{"formula": "C", "sg": "Fd-3m, no. 227", "case": "Tc(C) center, charge 0, spin 1/2, about D2d symmetry, nucleus: C with 4 C at 1.51 to 1.56 Å, 2.57 Å from the atom with the most spin, mean of 4 alike", "xc": "HSE", "principal ¹³C hyperfine value (smallest in size) [MHz]": 34.8, "principal ¹³C hyperfine value (middle in size) [MHz]": 35.0, "principal ¹³C hyperfine value (largest in size) [MHz]": 43.7, "core-polarization part of the isotropic ¹³C hyperfine coupling [MHz]": -1.94}
{"formula": "antiferrodistortive SrTiO₃", "case": "nearest-neighbor Mg(Ti)–F(O) pair, charge 0, spin 1/2, on the O site with 4 Sr and 2 Ti at a mean 2.49 Å, about C1 symmetry, nucleus: Sr with 11 O at 2.61 to 2.92 Å and 1 F at 2.97 Å, 2.72 Å from the atom with the most spin", "xc": "PBEsol on HSE06 geometries", "remark": "this charge is never the stable one; some of the distortion may be the host's own; the isotropic part lacks core polarization", "isotropic ⁸⁷Sr hyperfine coupling a [MHz]": 2.27, "axial ⁸⁷Sr hyperfine coupling b (A∥ = a + 2b) [MHz]": -0.18}
{"formula": "fluorinated (-111)-oriented slab of monoclinic HfO₂ with 18.3 × 10¹⁴ fluorine atoms per cm²", "case": "reaction Hf* + 4 F* + 4 H2(g) → Hf vacancy + HfH4(g) + 4 HF(g) at a top Hf atom (originally bonded to 6 F; already out on the surface, 6.3 Å from its lattice site), on a reconstructed surface, cell area 1.31 nm²", "xc": "HSE06-D3(BJ)//r2SCAN+rVV10", "remark": "r2SCAN+rVV10 missed its lab check on which materials etch; the last uptake includes an O atom's return to its site; the surface has many rebuilt forms, and lower ones may exist; the surface is metastable, as it has a lower form", "overall reaction energy per atom removed [eV]": 11.27}
{"formula": "bare NiSi(010), in the setting Pnma, whose b is the shortest axis", "case": "surface Si atom (bonded to 4 Ni and Si, and to Ti of the adsorbate; 0.2 Å above the adsorbate-free surface's top heavy atom) beside intact adsorbed Ti(OiPr)4, coverage 0.44 per nm²", "xc": "RPBE ΔSCF on r2SCAN+rVV10 geometries", "remark": "its lab check passed, but had no case like this; the thin slab distorts; the surface is metastable, as it has a lower form; partly dissociated, with a bond stretched by over 18%", "core-level Si 2p3/2 binding energy (from the Fermi level, calibrated to one measured line) [eV]": 98.84, "core-level Si 2p3/2 binding-energy shift (relative to the substrate's own line) [eV]": -0.84}
{"formula": "monoclinic ZrO₂(-111) hydroxylated to 2.3 terminal OH/nm² and 2.3 bridging OH/nm², with 2.3 H₂O/nm²", "case": "reaction O-H* + MoO2Cl2 → O-MoO2Cl* + HCl (first ligand exchange), 1.33 nm² surface cell", "xc": "HSE06-D3(BJ)//r2SCAN+rVV10", "remark": "not checked against measurements; other bonds change too", "reaction energy (from the separated reactants to the separated products) [eV]": -1.50, "reaction energy (from the separated reactants to the adsorbed products, before desorption) [eV]": -2.03, "desorption energy of the gaseous product [eV]": 0.53}
{"formula": "BN", "sg": "F-43m, no. 216", "case": "interstitial chromium (Crᵢ) diffusion, path: the lowest for long-range travel, charge 0", "xc": "GGA-PBEsol", "remark": "not checked against measurements", "lowest principal value of the saddle's elastic dipole less the ground state's orientation average (positive if it expands the crystal) [eV]": -30.4, "middle principal value of the saddle's elastic dipole less the ground state's orientation average (positive if it expands the crystal) [eV]": 2.6, "highest principal value of the saddle's elastic dipole less the ground state's orientation average (positive if it expands the crystal) [eV]": 41.7}
{"formula": "wurtzite AlN", "sg": "P6₃mc, no. 186", "case": "Zn(Al) center, charge 0, spin 1/2, about C3v symmetry, nucleus: N with 3 Al at 1.90 Å and 1 Zn at 2.23 Å, with the most spin", "xc": "r2SCAN on HSE06 geometries", "remark": "in a test radical the isotropic part was over 25% off the all-electron value", "isotropic ¹⁴N hyperfine coupling a [MHz]": 33.5, "axial ¹⁴N hyperfine coupling b (A∥ = a + 2b) [MHz]": 26.5}
{"formula": "GaN", "sg": "F-43m", "case": "in tension along [100], other stresses relaxed", "xc": "r²SCAN", "remark": "past the first instability in r2SCAN", "transverse strain (perpendicular to the load and to [010], at 35% tensile strain) [%]": -5.4, "transverse strain (perpendicular to the load and to [010], at 37.5% tensile strain) [%]": -5.3, "transverse strain (perpendicular to the load and to [010], at 40% tensile strain) [%]": -5.3, "transverse strain (perpendicular to the load and to [010], at 42.5% tensile strain) [%]": -5.3, "transverse strain (perpendicular to the load and to [010], at 45% tensile strain) [%]": -5.2, "transverse strain (perpendicular to the load and to [010], at 47.5% tensile strain) [%]": -5.4}